First-principles data

Within r²SCAN+rVV10, a surface O atom (bonded to 3 Ti; 1.1 Å below the surface's top heavy atom; one of 12 alike) of bare rutile TiO2(110) is found to have a minimum bond distance r_min(O–Ti) of 1.94 Å and a maximum bond distance r_max(O–Ti) of 2.02 Å.
Within r²SCAN+rVV10, O2 group replacing one Se atom in a suspended 1T-SnSe2 monolayer (remark: one charge is never the lowest in HSE06 (negative U); such values missed their lab check) is found to have a transition level ε(+/0) measured from the VBM of -0.13 eV, a transition level ε(+/0) measured down from the CBM of 1.23 eV and a position of the +1/0 defect transition level relative to E_vac of -6.46 eV.
Within unimolecular rate theory on ωB97M-V//PBE0-D3(BJ), gaseous Al(Me-amd)(CH3)2 (10 Pa in 100 Pa of N2, Me-amd: N,N'-dimethylacetamidinate) (remark: this method missed its lab check on main-group rates) is found to have an upper-limit log10 k_tot (k_tot in s⁻¹), single-step unimolecular dissociation, all channels, 100 °C of -22.1, an upper-limit log10 k_tot (k_tot in s⁻¹), single-step unimolecular dissociation, all channels, 200 °C of -14.4, an upper-limit log10 k_tot (k_tot in s⁻¹), single-step unimolecular dissociation, all channels, 300 °C of -9.0, an upper-limit log10 k_tot (k_tot in s⁻¹), single-step unimolecular dissociation, all channels, 400 °C of -4.8 and a lower-limit temperature for total one-step unimolecular decomposition at 0.01 s⁻¹ of 490 °C.
Within HSE06, a nearest-neighbor V_N–C_N pair in β-Si3N4 (space group #176) (charge -1, spin 1/2, on the N site with 3 Si at a mean 1.73 Å and the N site with 3 Si at a mean 1.74 Å, about Cs symmetry, nucleus: N with 3 Si at 1.72 to 1.77 Å, 1.77 Å from the atom with the most spin) is found to have an integrated p spin density inside the atomic PAW sphere of 0.048 electrons.
Within HSE06, Al_i in C-type Sc2O3 (each chemical potential set to the energy per atom of the pure element) (remark: a lower state may be missing; not checked against measurements) is found to have a defect formation energy at mid-gap of -0.27 eV, a favored charge state for the Fermi level at the gap center of 3 e, a ΔEf(q = +3) with the Fermi energy at the VBM of -8.86 eV, a ΔEf(q = +1) with the Fermi energy at the VBM of 0.53 eV and a ΔEf(q = 0) with the Fermi energy at the VBM of 5.24 eV.
Al0.75Sc0.25N in the flat-layer P6_3/mmc-type hexagonal structure (planarity imposed), 2.08% of cation sites occupied by In (cell and ions relaxed to zero stress, single Al35Sc12InN48 SQS cell) was studied in HSE06 on r²SCAN+rVV10 geometries (remark: not checked against measurements), where its VBO vs. wurtzite phase, anion-site alignment equals 1.31 eV and its ΔEc relative to wurtzite (anion-aligned) equals -0.40 eV.
a two-atom system of uncharged N and Os in free space (lowest-energy electronic state found) was studied in scalar-relativistic r²SCAN, where its ε_HOMO(R = 0.2 Å) equals -4.25 eV, its ε_HOMO(R = 0.25 Å) equals -4.24 eV, its ε_HOMO(R = 0.3 Å) equals -3.97 eV, its ε_HOMO(R = 0.35 Å) equals -3.59 eV, its ε_HOMO(R = 0.4 Å) equals -3.38 eV and its ε_HOMO(R = 0.45 Å) equals -3.26 eV.
an isolated pair of neutral Ru and Ir atoms (lowest electronic state found, head-on collision, by centre-of-mass energy) was studied in scalar-relativistic LDA (remark: not checked against measurements; lacks spin-orbit coupling, which matters here), where its turning-point distance for a collision energy of 1 eV equals 1.648 Å, its turning-point distance for a collision energy of 3 eV equals 1.608 Å, its turning-point distance for a collision energy of 10 eV equals 1.513 Å, its turning-point distance for a collision energy of 30 eV equals 1.369 Å and its turning-point distance for a collision energy of 100 eV equals 1.163 Å.
The reaction Si-C + CH3OH → Si-OCH3 + H-C of one molecule with one Si-C bond in hydrogenated a-SiCN containing 39 atom % H (Si36N22C28H54 supercell) (averaged over 3 representative bonds) was studied in rev-vdW-DF2 on r²SCAN+rVV10 geometries (remark: the same calculation in r2SCAN+rVV10 missed its lab check on reaction energies; the glass is a bond-switching model; many such bonds gave no path), where its energy of reaction from the separated gas molecule and glass, negative when energetically favored equals 0.80 eV.
the reaction Ru(EtCp)* + O* → Ru(cyclo[C(CHCH3)CHCHCHCH])* + OH* on Ru(0001) was studied in RPBE//rev-vdW-DF2 (remark: this method puts whole depositions too far uphill), where its reaction energy with each species adsorbed separately equals 1.54 eV.
SiCl2CH2CHCH2(ads) → CH2CHCH2(ads) + SiCl2(ads) on δ-Ni2Si(100) with Ni termination, axes b < a < c was studied in harmonic transition-state theory on r²SCAN+rVV10//rev-vdW-DF2 (remark: the same calculation in rev-vdW-DF2 missed its lab check on barriers), where its log10 of the forward rate coefficient in s⁻¹ at 200 °C equals 1.7, its log10 of the forward rate coefficient in s⁻¹ at 300 °C equals 3.5, its log10 of the forward rate coefficient in s⁻¹ at 400 °C equals 4.9 and its log10(k_rev/s⁻¹) at 300 °C, per site at unit coverages equals 5.0.
Within r²SCAN-D4//ωB97X-D3(BJ), the ZrCl2(O2CH) + Cl⁻ channel of DEA to gaseous ZrCl3(O2CH) (remark: not checked against measurements) is found to have a thermochemical reaction threshold ΔE(0 K) of 1.20 eV.
a vacuum-separated Hf0.5Zr0.5O2 (111) slab containing 5 cation layers and constructed from the monoclinic structure (space group P21/c) (Hf and Zr ordered on alternate planes, bare slab biaxially strained by +3%) was studied in LDA on r²SCAN+rVV10 geometries (remark: not checked against measurements), where its surface energy per unit area (mean of both faces, relative to the equally strained crystal) equals 1.7 J/m2, its energy relative to the unstrained bulk monoclinic (P21/c) phase equals 627.2 meV per cation, its energy of the equally strained parent crystal relative to the unstrained bulk monoclinic (P21/c) phase equals 89.0 meV per cation and its vacuum-level difference ΔE_vac between the two sides (absolute value) equals 0.01 eV.
gaseous CFClI (name: chlorofluoroiodomethyl radical) was studied in B2GP-PLYP-D3(BJ)//ωB97X-D3(BJ), where its IE_ad equals 7.85 eV.
Within ωB97M-V/SMD//B3LYP-D4 with no outer waters, aqueous [VF5(OH)]⁻ (octahedral, singlet) is found to have an IAO charge on V of 1.74 e, an average intrinsic atomic orbital (IAO) charge per F ligand of -0.51 e, an IAO partial charge of the OH ligand of -0.21 e and a highest IAO charge on any H atom of 0.436 e.
Within PBEsol, Ag segregant at the Ti-terminated Mo(110)/TiN(111) coincidence interface (1 solute per 0.98 nm², 14:13 surface unit cell match, twist angle 0.8°, TiN strain 0.2% and -2.7%) (remark: the same calculation in r2SCAN missed its lab check; an idealized interface, with no sites tried inside the TiN) is found to have a Rice-Wang strengthening energy per solute atom (positive = strengthening, negative = embrittling), solute remaining on the Mo surface of -0.90 eV.
The reaction [C5H7O2]* + Ru(dmbd)(CO)3 → [C5H7O2]Ru(dmbd)(CO)2* + CO (Ru(dmbd)(CO)3 = tricarbonyl(2,3-dimethylbutadiene)ruthenium) at a full inhibitor layer of acetylacetone (enol) (bound by Hacac → C5H7O2* + ½ H2; 3.4 per nm²) on bare TiN(100) (1.78 nm² cell, gas at 10 Pa) was studied in transition-state theory on rev-vdW-DF2//r²SCAN+rVV10 (remark: not checked against measurements; from a constrained structure, not a true saddle; its electronic state is in doubt; the final products' energy is unknown; with estimated vibrations), where its common logarithm of the net per-site reaction rate in s⁻¹ at 150 °C, competition from other reactions ignored equals -65.3, its common logarithm of the net per-site reaction rate in s⁻¹ at 250 °C, competition from other reactions ignored equals -53.5 and its common logarithm of the net per-site reaction rate in s⁻¹ at 350 °C, competition from other reactions ignored equals -45.4.
An In atom (bonded to 5 O at 2.07 to 2.23 Å) (the higher in coupling of 2 such) in amorphous indium-gallium oxide (1:1 In:Ga) (melt-quench model no. 3, without defects) was studied in LAK on r²SCAN geometries (remark: such values missed their lab check, which had only other elements; a learned potential made the glass), where its C_Q(¹¹⁵In) equals 326 MHz.
Within r²SCAN+rVV10, bis(ethylcyclopentadienyl)ruthenium adsorbed on a full inhibitor layer of aniline (bound by aniline + OH* → C6H6N* + H2O; 3.9 per nm²) on amorphous Ta2O5 with 4.7 OH per nm² (1.27 nm² cell) (remark: one patch of a glass that a learned potential made; the slab has a lower form) is found to have a shortest distance from the molecule's H to an inhibitor's C of 2.66 Å, a h(Ru) of the precursor above the uppermost heavy atom of the unperturbed layer of 1.5 Å and a net QTAIM (Bader) charge of the adsorbed species of -0.01 e.
Within r²SCAN+rVV10, an orthorhombic (Pca2_1) Hf0.5Zr0.5O2(001) ferroelectric capacitor with Mo(110) electrodes at zero bias (10 cation planes thick, ordered alloy, bcc Mo strained to fit the film, abrupt single-domain model, polarization counted from cubic fluorite, planes counted from the interface that the polarization points away from) (remark: not checked against measurements) is found to have a N(EF) in cation plane 7 of 5.1e-05 per eV per cation, a N(EF) in cation plane 8 of 0.00069 per eV per cation, a N(EF) in cation plane 9 of 0.0085 per eV per cation and a N(EF) in cation plane 10 of 0.17 per eV per cation.
An O atom (bonded to 3 Ga; to 4 Ga without the defect; 3.97 Å from the defect) at interstitial H (charge +1; as a hydroxyl; nearest metals Ga at 2.3 Å, Ga at 2.4 Å, Zn at 2.4 Å, Ga at 2.7 Å and Ga at 2.8 Å) in amorphous gallium-zinc oxide (5:1 Ga:Zn) was studied in HSE06 on r²SCAN geometries (remark: such values missed their lab check; a learned potential made the glass), where its NQCC C_Q for ¹⁷O equals 3.04 MHz.
Within r2SCAN, a metal with a share of the trapped electrons at an O vacancy holding one H (charge -1; with two electrons trapped on metals) in amorphous In-Ga-Zn-O (In:Ga:Zn = 3:1:2) (remark: such values missed their lab check, which had only other elements; a learned potential made the glass; most sites may ionize in a larger cell; some sites include a lasting rearrangement of the glass; most sites are probably less stable than at charge +1) is found to have a ¹¹⁵In C_Q magnitude (mean of 16 In sites) of 258 MHz, an unsigned quadrupolar coupling C_Q of the ¹¹⁵In nucleus, lowest value among 16 sites where the species is In of 78 MHz, a ¹¹⁵In C_Q magnitude (max. of 16 In sites) of 406 MHz, a 1σ width of the distribution of indium-115 quadrupolar coupling (C_Q) magnitudes over 16 In sites of 95 MHz, a mean magnitude of the ¹¹⁵In quadrupolar coupling constant C_Q over the 6 sites coordinated by 3 O of 315 MHz and a mean magnitude of the ¹¹⁵In quadrupolar coupling constant C_Q over the 4 sites coordinated by 4 O of 260 MHz.
Within r²SCAN on r²SCAN+rVV10 geometries, the reaction Si-O + H2O → Si-OH + H-O of one molecule with one Si-O bond in normal-density amorphous SiO2 generated by bond switching (one representative site, d(Si–O) = 1.6 Å, ∠Si–O–Si = 156°, attacked Si bound to 4 O, leaving O to 2 Si) (remark: the same calculation in r2SCAN+rVV10 missed its lab check on reaction energies; the glass is a bond-switching model) is found to have an energy of reaction from the separated gas molecule and glass, negative when energetically favored of 0.56 eV.
Within ωB97M-V//r²SCAN+rVV10, the reaction AlH* + F* + SiH4(g) → AlH2* + SiH3F(g) at a top Al atom (originally bonded to 3 O and 3 F) on fluorinated (0001)-oriented alpha-phase Al2O3, fluorine areal density 15.3×10¹⁴ cm⁻² (surface area of 1.37 nm² per cell) (remark: not checked against measurements) is found to have a ΔE_rxn for the ligand-uptake step of 1.01 eV.